Calculated properties

[r²SCAN] YAg8In3 [P3m1]: resistivity–mean free path product along the worst axis = 28.5 ×10⁻¹⁶ Ω m²
[r²SCAN] Al5Co6Ti [Cmmm, No. 65]: mean atomic volume = 11.7 Å3/atom
[r²SCAN+rVV10] C20H20N10NiO2S4 [P-1]: calculated Eg = 1.66 eV
[r²SCAN] SnRh2Y [I4/mmm, No. 139]: R(450 nm) = 45 %, R(550 nm) = 44 %, R(633 nm) = 54 %, R(650 nm) = 55 %